Simulation summary

compound, symmetry, case, functional, calculated band gap [eV]
orthorhombic RbAuSe, Cmcm, "(100) surface, 6.8 Å thick layer", HSE06 hybrid DFT, 2.60
Ba5ZnIn2, Pbam, -, HSE06 hybrid DFT, 0.00
tetragonal IrCoPtAl, P4mm, "(110) surface, 7.8 Å thick layer", HSE06 hybrid DFT, 0.00
monoclinic PbCd2Se3, C2/c, "(010) surface, 18.5 Å thick layer", HSE12, 1.21